Computed values

| formula | space group | system | theory | lowest optical phonon at the zone centre (negative if imaginary) [cm⁻¹] |
|---|---|---|---|---|
| CuAu-ordered Ga0.5Al0.5As | P-4m2, no. 115 | +2% biaxial strain parallel to (001) | PBE | 86.75 |
| LuBiSc2O6 | R32, no. 155 | - | MACE-MPA-0 (machine-learned potential) | -163.6 |